When VGa3 (I4/mmm) is calculated with PET-OMat-S (machine-learned potential), the bulk modulus is 113 GPa.
We ran DFT (PBEsol) on Ca3PdGa3Ge2 (P31m, no. 157) and found that its density of states within about 0.4 eV of the Fermi level is 0.353 states/eV per atom.
When the (001) surface plane of TiW2 (I4/mmm, no. 139) (9.5 Å thick layer) is calculated with MVS, the density of states within about 0.2 eV of the Fermi level is 1.349 states/eV per atom.
We ran r2SCAN+D3(BJ) on a neutral chlorine vacancy (V_Cl) (site 4 of 6) in SbBrCl3 (P1, no. 1) (30-atom supercell, elemental reference states) and found that its formation energy is 1.40 eV.